- MgLa2Al (Fm-3m), (110) surface, film thickness 13.5 Å: SevenNet-l3i5 (machine-learned potential) surface formation energy 0.57 J m⁻²
- germanium carbide (P-6m2), (11-20) surface, film thickness 6.4 Å: SG4 (remark: doubtful: it includes the strain energy of another functional's geometry) surface formation energy 1.91 J m⁻²
- Ti2TaZn6 (P6/mmm), (10-10) surface, film thickness 18.9 Å: r²SCAN+SOC surface formation energy 1.79 J m⁻²
- Rb2HOCl (P21/m), (100) surface, film thickness 12.5 Å: r²SCAN+rVV10 (remark: doubtful: it includes the strain energy of another functional's geometry) surface formation energy 0.26 J m⁻²
- MnCo4Ni4 (I4/mmm), (100) surface, film thickness 14.8 Å: PET-OMat-S (machine-learned potential) surface formation energy 2.44 J m⁻²
- α-ruthenium tetraphosphide, (010) surface, film thickness 7.0 Å: PET-MAD-S 1.6 (machine-learned potential) surface formation energy 1.90 J m⁻²
- Co4Pt5Zn (P4/mmm), (110) surface, film thickness 7.6 Å: WC (remark: doubtful: it includes the strain energy of another functional's geometry) surface formation energy 2.58 J m⁻²
- KIrS2 (R3m), (11-20) surface, 12.9 Å film: r²SCAN+SOC (remark: doubtful: it includes the strain energy of another functional's geometry) surface formation energy 0.92 J m⁻²
- Ca3YZr2N6 (C2/m), (010) surface, film thickness 5.0 Å: hybrid DFT (HSE06) (remark: doubtful: it includes the strain energy of another functional's geometry) surface formation energy 2.39 J m⁻²
- AgCu8 (R-3), (0001) surface, film thickness 12.5 Å: SOGGA (remark: doubtful: it includes the strain energy of another functional's geometry) surface formation energy 1.79 J m⁻²
- SrIrSi (P213), (001) surface, film thickness 6.4 Å: hybrid DFT (HSE06) (remark: doubtful: it includes the strain energy of another functional's geometry) surface formation energy 1.13 J m⁻²
- Ba2AuO2Br (R-3m), (11-20) surface, film thickness 4.3 Å: DFT (PBEsol) surface formation energy 0.44 J m⁻²
- ScCo2 (P63/mmc), (10-10) surface, film thickness 8.2 Å: DFT (PBEsol) surface formation energy 2.19 J m⁻²
- wurtzite BP (P63mc), (10-10) surface, 11.0 Å film: r²SCAN+D4 (remark: doubtful: it includes the strain energy of another functional's geometry) surface formation energy 1.79 J m⁻²
- BaMn2Ge2 (I4/mmm), (100) surface, film thickness 4.0 Å: DFT (PBEsol) surface formation energy 1.25 J m⁻²
- Ag4Cu (R-3m), (0001) surface, film thickness 11.4 Å: DFT (r2SCAN) surface formation energy 0.87 J m⁻²
- Pd2PtSn2 (Cmc21), (100) surface, 4.3 Å film: r²SCAN+D3(BJ)-ATM surface formation energy 1.32 J m⁻²
- TlAsTe2 (R3m), (11-20) surface, film thickness 4.2 Å: HSE03 (remark: doubtful: it includes the strain energy of another functional's geometry) surface formation energy 0.09 J m⁻²
- BaMgS2 (Pmmn), (100) surface, film thickness 12.5 Å: hybrid DFT (HSE06) surface formation energy 0.60 J m⁻²
- Y2IrIn (P4/mmm), (110) surface, film thickness 7.3 Å: HISS (remark: doubtful: it includes the strain energy of another functional's geometry) surface formation energy 1.15 J m⁻²
- CuInSn (P42/mmc), (101) surface, film thickness 3.6 Å: r²SCAN+SOC (remark: doubtful: it includes the strain energy of another functional's geometry) surface formation energy 0.60 J m⁻²
- CdInSbSe (R3m), (11-20) surface, film thickness 6.7 Å: DFT (r2SCAN) surface formation energy 0.39 J m⁻²
- Zr2Se (P63/mmc), (11-20) surface, film thickness 3.5 Å: DFT (r2SCAN) surface formation energy 1.43 J m⁻²
- Fe2CoAl (F-43m), (110) surface, 9.9 Å film: PET-OMat-S (machine-learned potential) surface formation energy 2.24 J m⁻²
- GaSb (R-3m), (11-20) surface, 8.7 Å film: PET-MAD-S 1.6 (machine-learned potential) surface formation energy 0.62 J m⁻²
- lead(IV) sulfide (Pa-3), (001) surface, film thickness 10.3 Å: mBEEF (remark: doubtful: it includes the strain energy of another functional's geometry) surface formation energy 0.19 J m⁻²
- BaCo2Si2 (I4/mmm), (101) surface, 11.1 Å film: DFT (LDA) (remark: doubtful: it includes the strain energy of another functional's geometry) surface formation energy 1.59 J m⁻²
- TiW2NbO8 (Cmm2), (010) surface, film thickness 6.9 Å: DFT (r2SCAN) surface formation energy 1.22 J m⁻²
- Y2PtAg (P4/mmm), (110) surface, 9.9 Å film: SCAN+rVV10 (remark: doubtful: it includes the strain energy of another functional's geometry) surface formation energy 1.25 J m⁻²
- MgLaCuZn (F-43m), (110) surface, film thickness 12.2 Å: hybrid DFT (HSE06) (remark: doubtful: it includes the strain energy of another functional's geometry) surface formation energy 0.97 J m⁻²
- La4Sc (I4/mmm), (110) surface, film thickness 7.7 Å: r²SCAN+SOC surface formation energy 0.81 J m⁻²
- BaPd2Ge (R-3m), (11-20) surface, 8.7 Å film: hybrid DFT (HSE06) (remark: doubtful: it includes the strain energy of another functional's geometry) surface formation energy 0.85 J m⁻²